Ga<sub>2</sub>ZrLuLa [F222, no. 22] | LDA (remark: doubtful: it includes the strain energy of another functional's geometry) | enthalpy of mixing ΔH<sub>mix</sub> from the I4/mmm end members LaLu<sub>2</sub>Ga<sub>2</sub> and LaZr<sub>2</sub>Ga<sub>2</sub>: 36.96 meV/atom